Calculated properties

According to harmonic transition-state theory on optB88-vdW//rev-vdW-DF2, the reaction Ru(C2H5)Cp(CO)2* + O* → Ru(cyclo[CCHCHCHCH])(C2H5)(CO)2* + OH* on Ru(10-11) (remark: the same calculation in rev-vdW-DF2 missed its lab check on barriers; a ligand is bound by another atom than usual; an adsorbate's ring lies on the surface, and has nearly left its metal) has a log10 of the site-normalized backward rate constant in s⁻¹ at unit coverages, 300 °C of -2.9.